[DD-PBE0] a-InGaZnO (In:Ga:Zn = 3:2:1) with one O atom replaced by Cl, at an O site originally bonded to Ga at 1.88 Å, Zn at 1.98 Å, In at 2.36 Å, In at 2.58 Å (remark: a learned potential made the glass; not checked against measurements; one site in one model): Fermi level, counted upwards from the conduction band minimum, at which the ion takes two electrons and parts into a neutral O vacancy and a distant ion (charge +1) = 0.70 eV